First-principles data

DFT-PBEsol gives Ca3NZn in Pm-3m a volume of 22.5 Å³ per atom.